DFT results

Calculations on free carriers (electrons) in BaWTeO5F2 [P21/c, No. 14] with r²SCAN with spin–orbit coupling (remark: The electrons are so heavy that they may hop rather than move in bands, which the calculation assumes) yield a S at carrier concentration 1e+18 cm⁻³ and T = 900 K of -782 μV K⁻¹, a S at carrier concentration 1e+19 cm⁻³ and T = 900 K of -584 μV K⁻¹, a S at carrier concentration 1e+20 cm⁻³ and T = 900 K of -386 μV K⁻¹ and a S at carrier concentration 1e+21 cm⁻³ and T = 900 K of -194 μV K⁻¹.
Calculations on holes in K4CdBr6 [R-3c] with HSE06 with spin–orbit coupling (remark: The holes are so heavy that they may hop rather than move in bands, which the calculation assumes) yield a S at carrier concentration 1e+18 cm⁻³ and T = 900 K of 814 μV K⁻¹, a S at carrier concentration 1e+19 cm⁻³ and T = 900 K of 616 μV K⁻¹, a S at carrier concentration 1e+20 cm⁻³ and T = 900 K of 418 μV K⁻¹ and a S at carrier concentration 1e+21 cm⁻³ and T = 900 K of 219 μV K⁻¹.
With r²SCAN with spin–orbit coupling, we obtain for electrons in Mg2SeS [I-42d] a S at carrier concentration 1e+18 cm⁻³ and T = 900 K of -476 μV K⁻¹, a S at carrier concentration 1e+19 cm⁻³ and T = 900 K of -285 μV K⁻¹ and a S at carrier concentration 1e+20 cm⁻³ and T = 900 K of -147 μV K⁻¹.
With HSE06 with spin–orbit coupling, we obtain for electrons in BaAu2O4 [I41/a] (remark: The electrons are so heavy that they may hop rather than move in bands, which the calculation assumes) a S at carrier concentration 1e+18 cm⁻³ and T = 900 K of -807 μV K⁻¹, a S at carrier concentration 1e+19 cm⁻³ and T = 900 K of -608 μV K⁻¹, a S at carrier concentration 1e+20 cm⁻³ and T = 900 K of -410 μV K⁻¹ and a S at carrier concentration 1e+21 cm⁻³ and T = 900 K of -211 μV K⁻¹.
Calculations on p-type conduction in GeSe (germanium selenide) [R-3m, No. 166] with HSE06 with spin–orbit coupling yield a S at carrier concentration 1e+18 cm⁻³ and T = 900 K of -86 μV K⁻¹, a S at carrier concentration 1e+19 cm⁻³ and T = 900 K of -35 μV K⁻¹ and a S at carrier concentration 1e+20 cm⁻³ and T = 900 K of 152 μV K⁻¹.
With r²SCAN with spin–orbit coupling, we obtain for free carriers (electrons) in PtP2S6 [C2, No. 5] (remark: The undoped crystal's own electrons and holes change the coefficient by 10 μV/K or more up to 10¹⁸ per cm³ at 900 K, and the second set's often at heavier doping and lower temperature too. Those values hang on the gap, and on giving electrons and holes the same relaxation time. r2SCAN usually makes a gap too narrow. HSE06 gives these bands a gap of 1.85 eV) a S at carrier concentration 1e+18 cm⁻³ and T = 900 K of -690 μV K⁻¹, a S at carrier concentration 1e+19 cm⁻³ and T = 900 K of -570 μV K⁻¹, a S at carrier concentration 1e+20 cm⁻³ and T = 900 K of -374 μV K⁻¹ and a S at carrier concentration 1e+21 cm⁻³ and T = 900 K of -180 μV K⁻¹.
With HSE06 with spin–orbit coupling, we obtain for free carriers (electrons) in silver cobalt sulfide AgCoS2 [R-3m, No. 166] a S at carrier concentration 1e+18 cm⁻³ and T = 900 K of -719 μV K⁻¹, a S at carrier concentration 1e+19 cm⁻³ and T = 900 K of -528 μV K⁻¹, a S at carrier concentration 1e+20 cm⁻³ and T = 900 K of -333 μV K⁻¹ and a S at carrier concentration 1e+21 cm⁻³ and T = 900 K of -164 μV K⁻¹.
With HSE06 with spin–orbit coupling, we obtain for electrons in Ba2YGaTe5 [Cmc21] a S at carrier concentration 1e+18 cm⁻³ and T = 900 K of -485 μV K⁻¹, a S at carrier concentration 1e+19 cm⁻³ and T = 900 K of -330 μV K⁻¹ and a S at carrier concentration 1e+20 cm⁻³ and T = 900 K of -150 μV K⁻¹.
With HSE06 with spin–orbit coupling, we obtain for p-type conduction in Ruddlesden-Popper strontium orthotitanate [I4/mmm, No. 139] a S at carrier concentration 1e+18 cm⁻³ and T = 900 K of 843 μV K⁻¹, a S at carrier concentration 1e+19 cm⁻³ and T = 900 K of 645 μV K⁻¹, a S at carrier concentration 1e+20 cm⁻³ and T = 900 K of 447 μV K⁻¹ and a S at carrier concentration 1e+21 cm⁻³ and T = 900 K of 256 μV K⁻¹.
Calculations on free carriers (electrons) in rubidium platinum hydride Rb3PtH5 [P4/mbm, No. 127] with r²SCAN with spin–orbit coupling yield a S at carrier concentration 1e+18 cm⁻³ and T = 900 K of -737 μV K⁻¹, a S at carrier concentration 1e+19 cm⁻³ and T = 900 K of -538 μV K⁻¹, a S at carrier concentration 1e+20 cm⁻³ and T = 900 K of -340 μV K⁻¹ and a S at carrier concentration 1e+21 cm⁻³ and T = 900 K of -143 μV K⁻¹.
With HSE06 with spin–orbit coupling, we obtain for p-type conduction in rutile titanium dioxide a S at carrier concentration 1e+18 cm⁻³ and T = 900 K of 727 μV K⁻¹, a S at carrier concentration 1e+19 cm⁻³ and T = 900 K of 528 μV K⁻¹, a S at carrier concentration 1e+20 cm⁻³ and T = 900 K of 332 μV K⁻¹ and a S at carrier concentration 1e+21 cm⁻³ and T = 900 K of 149 μV K⁻¹.
Calculations on p-type conduction in Sr2Zn2O2TeS [P3m1, No. 156] with HSE06 with spin–orbit coupling yield a S at carrier concentration 1e+18 cm⁻³ and T = 900 K of 519 μV K⁻¹, a S at carrier concentration 1e+19 cm⁻³ and T = 900 K of 321 μV K⁻¹ and a S at carrier concentration 1e+20 cm⁻³ and T = 900 K of 132 μV K⁻¹.
Calculations on free carriers (electrons) in Nb-Be compound Nb2Be17 [R-3m, No. 166] with r²SCAN with spin–orbit coupling (remark: The undoped crystal's own electrons and holes change the coefficient by 10 μV/K or more up to 10²¹ per cm³ at 300 K, up to 10²¹ at 600 K and up to 10²¹ at 900 K, and the second set's often at heavier doping and lower temperature too. Those values, of which some even have their sign reversed, hang on the overlap, and on giving electrons and holes the same relaxation time) yield a S at carrier concentration 1e+18 cm⁻³ and T = 900 K of 11 μV K⁻¹, a S at carrier concentration 1e+19 cm⁻³ and T = 900 K of 11 μV K⁻¹, a S at carrier concentration 1e+20 cm⁻³ and T = 900 K of 11 μV K⁻¹ and a S at carrier concentration 1e+21 cm⁻³ and T = 900 K of 16 μV K⁻¹.
With r²SCAN with spin–orbit coupling, we obtain for free carriers (electrons) in Zn2(HPO3)2·5H2O [P-1, No. 2] a S at carrier concentration 1e+18 cm⁻³ and T = 900 K of -648 μV K⁻¹, a S at carrier concentration 1e+19 cm⁻³ and T = 900 K of -450 μV K⁻¹, a S at carrier concentration 1e+20 cm⁻³ and T = 900 K of -256 μV K⁻¹ and a S at carrier concentration 1e+21 cm⁻³ and T = 900 K of -72 μV K⁻¹.
With HSE06 with spin–orbit coupling, we obtain for free carriers (electrons) in PON (phosphorus oxynitride) [Cc, No. 9] a S at carrier concentration 1e+18 cm⁻³ and T = 900 K of -656 μV K⁻¹, a S at carrier concentration 1e+19 cm⁻³ and T = 900 K of -458 μV K⁻¹, a S at carrier concentration 1e+20 cm⁻³ and T = 900 K of -266 μV K⁻¹ and a S at carrier concentration 1e+21 cm⁻³ and T = 900 K of -114 μV K⁻¹.
With HSE06 with spin–orbit coupling, we obtain for p-type conduction in Cs3BP2 [C2/c, No. 15] a S at carrier concentration 1e+18 cm⁻³ and T = 900 K of 813 μV K⁻¹, a S at carrier concentration 1e+19 cm⁻³ and T = 900 K of 614 μV K⁻¹, a S at carrier concentration 1e+20 cm⁻³ and T = 900 K of 416 μV K⁻¹ and a S at carrier concentration 1e+21 cm⁻³ and T = 900 K of 218 μV K⁻¹.
With HSE06 with spin–orbit coupling, we obtain for electrons in Pt5InP [P4/mmm] a S at carrier concentration 1e+18 cm⁻³ and T = 900 K of -3 μV K⁻¹, a S at carrier concentration 1e+19 cm⁻³ and T = 900 K of -3 μV K⁻¹, a S at carrier concentration 1e+20 cm⁻³ and T = 900 K of -4 μV K⁻¹ and a S at carrier concentration 1e+21 cm⁻³ and T = 900 K of -13 μV K⁻¹.
Calculations on p-type conduction in lanthanum niobium oxide LaNb7O12 [P21/c, No. 14] with r²SCAN with spin–orbit coupling (remark: The undoped crystal's own electrons and holes change the coefficient by 10 μV/K or more up to 10¹⁹ per cm³ at 600 K and up to 10²⁰ at 900 K, and the second set's often at heavier doping and lower temperature too. Those values hang on the gap, and on giving electrons and holes the same relaxation time. r2SCAN usually makes a gap too narrow. In the DFT code and without spin-orbit coupling, HSE06 gives these bands a gap of 1.21 eV) yield a S at carrier concentration 1e+18 cm⁻³ and T = 900 K of 21 μV K⁻¹, a S at carrier concentration 1e+19 cm⁻³ and T = 900 K of 125 μV K⁻¹, a S at carrier concentration 1e+20 cm⁻³ and T = 900 K of 289 μV K⁻¹ and a S at carrier concentration 1e+21 cm⁻³ and T = 900 K of 118 μV K⁻¹.
With r²SCAN with spin–orbit coupling, we obtain for free carriers (electrons) in MgZnSeS [P3m1, No. 156] a S at carrier concentration 1e+18 cm⁻³ and T = 900 K of -423 μV K⁻¹, a S at carrier concentration 1e+19 cm⁻³ and T = 900 K of -232 μV K⁻¹ and a S at carrier concentration 1e+20 cm⁻³ and T = 900 K of -84 μV K⁻¹.
Calculations on p-type conduction in yttrium rhodium tin silicide Y3Rh9Sn3Si2 [P-62m, No. 189] with HSE06 with spin–orbit coupling yield a S at carrier concentration 1e+18 cm⁻³ and T = 900 K of -12 μV K⁻¹, a S at carrier concentration 1e+19 cm⁻³ and T = 900 K of -12 μV K⁻¹, a S at carrier concentration 1e+20 cm⁻³ and T = 900 K of -10 μV K⁻¹ and a S at carrier concentration 1e+21 cm⁻³ and T = 900 K of 6 μV K⁻¹.
With HSE06 with spin–orbit coupling, we obtain for free carriers (electrons) in strontium yttrium aluminum oxide Sr6Y2Al4O15 [C2, No. 5] a S at carrier concentration 1e+18 cm⁻³ and T = 900 K of -527 μV K⁻¹, a S at carrier concentration 1e+19 cm⁻³ and T = 900 K of -331 μV K⁻¹ and a S at carrier concentration 1e+20 cm⁻³ and T = 900 K of -150 μV K⁻¹.
Calculations on free carriers (electrons) in calcium lanthanum gallium oxide CaLaGaO4 [Pnma, No. 62] with HSE06 with spin–orbit coupling yield a S at carrier concentration 1e+18 cm⁻³ and T = 900 K of -540 μV K⁻¹, a S at carrier concentration 1e+19 cm⁻³ and T = 900 K of -343 μV K⁻¹ and a S at carrier concentration 1e+20 cm⁻³ and T = 900 K of -161 μV K⁻¹.
With HSE06 with spin–orbit coupling, we obtain for free carriers (electrons) in scandium iridium boride ScIr3B4 [P63/m, No. 176] a S at carrier concentration 1e+18 cm⁻³ and T = 900 K of 30 μV K⁻¹, a S at carrier concentration 1e+19 cm⁻³ and T = 900 K of 30 μV K⁻¹, a S at carrier concentration 1e+20 cm⁻³ and T = 900 K of 27 μV K⁻¹ and a S at carrier concentration 1e+21 cm⁻³ and T = 900 K of -21 μV K⁻¹.
Calculations on p-type conduction in fluorite-type uranium dinitride with r²SCAN with spin–orbit coupling (remark: The undoped crystal's own electrons and holes change the coefficient by 10 μV/K or more up to 10¹⁸ per cm³ at 600 K and up to 10²⁰ at 900 K, and the second set's often at heavier doping and lower temperature too. Those values hang on the gap, and on giving electrons and holes the same relaxation time. r2SCAN usually makes a gap too narrow. HSE06 gives these bands a gap of 1.35 eV) yield a S at carrier concentration 1e+18 cm⁻³ and T = 900 K of 155 μV K⁻¹, a S at carrier concentration 1e+19 cm⁻³ and T = 900 K of 267 μV K⁻¹, a S at carrier concentration 1e+20 cm⁻³ and T = 900 K of 438 μV K⁻¹ and a S at carrier concentration 1e+21 cm⁻³ and T = 900 K of 266 μV K⁻¹.
With HSE06 with spin–orbit coupling, we obtain for holes in Li3B7O12 [P-1] (remark: The holes are so heavy that they may hop rather than move in bands, which the calculation assumes) a S at carrier concentration 1e+18 cm⁻³ and T = 900 K of 779 μV K⁻¹, a S at carrier concentration 1e+19 cm⁻³ and T = 900 K of 580 μV K⁻¹, a S at carrier concentration 1e+20 cm⁻³ and T = 900 K of 382 μV K⁻¹ and a S at carrier concentration 1e+21 cm⁻³ and T = 900 K of 182 μV K⁻¹.
Calculations on p-type conduction in calcium copper oxide CaCu2O4 [Pmna, No. 53] with r²SCAN with spin–orbit coupling (remark: The undoped crystal's own electrons and holes change the coefficient by 10 μV/K or more up to 10¹⁹ per cm³ at 900 K, and the second set's often at heavier doping and lower temperature too. Those values, of which some even have their sign reversed, hang on the gap, and on giving electrons and holes the same relaxation time. r2SCAN usually makes a gap too narrow. HSE06 gives these bands a gap of 2.52 eV) yield a S at carrier concentration 1e+18 cm⁻³ and T = 900 K of -110 μV K⁻¹, a S at carrier concentration 1e+19 cm⁻³ and T = 900 K of 590 μV K⁻¹, a S at carrier concentration 1e+20 cm⁻³ and T = 900 K of 457 μV K⁻¹ and a S at carrier concentration 1e+21 cm⁻³ and T = 900 K of 262 μV K⁻¹.
With r²SCAN with spin–orbit coupling, we obtain for electrons in BaPd(PO4)2 [C2/m] (remark: The undoped crystal's own electrons and holes change the coefficient by 10 μV/K or more up to 10¹⁸ per cm³ at 900 K, and the second set's often at heavier doping and lower temperature too. Those values hang on the gap, and on giving electrons and holes the same relaxation time. r2SCAN usually makes a gap too narrow. HSE06 gives these bands a gap of 2.62 eV) a S at carrier concentration 1e+18 cm⁻³ and T = 900 K of -698 μV K⁻¹, a S at carrier concentration 1e+19 cm⁻³ and T = 900 K of -585 μV K⁻¹, a S at carrier concentration 1e+20 cm⁻³ and T = 900 K of -388 μV K⁻¹ and a S at carrier concentration 1e+21 cm⁻³ and T = 900 K of -189 μV K⁻¹.
With HSE06 with spin–orbit coupling, we obtain for electrons in MgInGaTe4 [I-4] a S at carrier concentration 1e+18 cm⁻³ and T = 900 K of -672 μV K⁻¹, a S at carrier concentration 1e+19 cm⁻³ and T = 900 K of -475 μV K⁻¹, a S at carrier concentration 1e+20 cm⁻³ and T = 900 K of -285 μV K⁻¹ and a S at carrier concentration 1e+21 cm⁻³ and T = 900 K of -131 μV K⁻¹.
With HSE06 with spin–orbit coupling, we obtain for p-type conduction in chalcopyrite Ga0.5Al0.5P a S at carrier concentration 1e+18 cm⁻³ and T = 900 K of 705 μV K⁻¹, a S at carrier concentration 1e+19 cm⁻³ and T = 900 K of 507 μV K⁻¹, a S at carrier concentration 1e+20 cm⁻³ and T = 900 K of 311 μV K⁻¹ and a S at carrier concentration 1e+21 cm⁻³ and T = 900 K of 133 μV K⁻¹.
With HSE06 with spin–orbit coupling, we obtain for free carriers (electrons) in calcium cadmium arsenide Ca2CdAs2 [Cmc21, No. 36] a S at carrier concentration 1e+18 cm⁻³ and T = 900 K of -546 μV K⁻¹, a S at carrier concentration 1e+19 cm⁻³ and T = 900 K of -356 μV K⁻¹, a S at carrier concentration 1e+20 cm⁻³ and T = 900 K of -205 μV K⁻¹ and a S at carrier concentration 1e+21 cm⁻³ and T = 900 K of -95 μV K⁻¹.
With HSE06 with spin–orbit coupling, we obtain for free carriers (electrons) in magnesium cadmium zinc selenide MgCd2ZnSe4 [I-4, No. 82] a S at carrier concentration 1e+18 cm⁻³ and T = 900 K of -398 μV K⁻¹, a S at carrier concentration 1e+19 cm⁻³ and T = 900 K of -209 μV K⁻¹ and a S at carrier concentration 1e+20 cm⁻³ and T = 900 K of -72 μV K⁻¹.
With r²SCAN with spin–orbit coupling, we obtain for p-type conduction in InGeSe [R-3m, No. 166] (remark: The undoped crystal's own electrons and holes change the coefficient by 10 μV/K or more up to 10¹⁸ per cm³ at 600 K and up to 10¹⁹ at 900 K, and the second set's often at heavier doping and lower temperature too. Those values hang on the gap, and on giving electrons and holes the same relaxation time. r2SCAN usually makes a gap too narrow. HSE06 gives these bands a gap of 0.72 eV) a S at carrier concentration 1e+18 cm⁻³ and T = 900 K of 57 μV K⁻¹, a S at carrier concentration 1e+19 cm⁻³ and T = 900 K of 321 μV K⁻¹, a S at carrier concentration 1e+20 cm⁻³ and T = 900 K of 161 μV K⁻¹ and a S at carrier concentration 1e+21 cm⁻³ and T = 900 K of 52 μV K⁻¹.